## TiSe$_2$ (titanium diselenide) (No. 186), at 4 gigapascals
LDA results
remark: doubtful: it includes the strain energy of another functional's geometry
enthalpy relative to the R-3m structure: -58.65 meV/atom